First-principles data

Compound, Space group, System, Theory, Result, experiment
triclinic GaNb3N6, "P1, #1", -, r2SCAN meta-GGA, calculated density 5.73 g/cm^3; ΔE vs. competing phases 63 meV/atom; energy of cohesion 6.01 eV/atom, -
monoclinic Co6InN3, "Cm, #8", -, r2SCAN meta-GGA, calculated density 7.65 g/cm^3; ΔE vs. competing phases 226 meV/atom; energy of cohesion 4.31 eV/atom; electronic DOS g(EF) 0.48 per eV per atom, -
hexagonal Ta12CrAl5C6, "P-62m, #189", -, DFT (PBEsol), calculated density 11.97 g/cm^3; ΔE vs. competing phases 59 meV/atom; electronic DOS g(EF) 0.38 per eV per atom, -
Ag2CrSi, P4mm, -, r2SCAN meta-GGA, calculated density 8.33 g/cm^3; ΔE vs. competing phases 48 meV/atom; energy of cohesion 3.54 eV/atom; electronic DOS g(EF) 0.21 per eV per atom, -
trigonal SbSe2, "P-3m1, #164", NSP calculation, r2SCAN+rVV10, calculated density 5.83 g/cm^3; energy of cohesion 2.92 eV/atom; electronic DOS g(EF) 0.523 per eV per atom, -
tetragonal Sn4As2Se, "P4/nmm, #129", -, r2SCAN+rVV10, calculated density 6.58 g/cm^3; energy of cohesion 3.39 eV/atom; electronic DOS g(EF) 0.326 per eV per atom, -
orthorhombic V2Ni, "Cmmm, #65", -, r2SCAN meta-GGA, calculated density 7.28 g/cm^3; energy of cohesion 4.85 eV/atom; electronic DOS g(EF) 0.836 per eV per atom, -
monoclinic TiGe5, "P21/m, #11", -, r2SCAN meta-GGA, calculated density 5.60 g/cm^3; ΔE vs. competing phases 74 meV/atom; energy of cohesion 4.16 eV/atom; electronic DOS g(EF) 0.18 per eV per atom, -
monoclinic CoGaTaS5, "C2/m, #12", -, r2SCAN+rVV10, calculated density 5.39 g/cm^3; ΔE vs. competing phases 120 meV/atom; energy of cohesion 4.73 eV/atom; electronic DOS g(EF) 0.32 per eV per atom, -
monoclinic NbSe3, "P21/m, #11", NSP calculation, r2SCAN+rVV10, calculated density 6.26 g/cm^3; energy of cohesion 4.52 eV/atom; electronic DOS g(EF) 0.178 per eV per atom, "NbSe3 (monoclinic, Pm): density = 6.406 g/cm³"
tetragonal Mn4IrPt2Ga, "I-4m2, #119", -, r2SCAN meta-GGA, calculated density 12.53 g/cm^3; ΔE vs. competing phases 99 meV/atom; energy of cohesion 4.77 eV/atom; electronic DOS g(EF) 0.37 per eV per atom, -
orthorhombic AuGa3O6, "Pmna, #53", -, r2SCAN meta-GGA, calculated density 7.07 g/cm^3; ΔE vs. competing phases 81 meV/atom; energy of cohesion 4.42 eV/atom, -